Calculations on an interstitial Sc atom in silicon (Si) (charge 0, spin 3/2, about Td symmetry, nucleus: Si with 4 Si at 2.35 to 2.36 Å, 8.06 Å from the atom with the most spin, mean of 24 alike) with DD-PBE0 on HSE06 geometries (remark: the ground state is unsure; sensitive to the k-mesh) yield a Voronoi spin population of the atom of 0.007 electrons.
Calculations on O on C's site next to a vacancy of Si in 3C-SiC [F-43m] (3C polytype, charge 0, spin 1, about C3v symmetry, nucleus: Si with 4 C at 1.88 to 1.89 Å, 4.66 Å from the atom with the most spin, mean of 6 alike) with PBEsol on HSE06 geometries yield a Voronoi spin population of the atom of 0.005 electrons.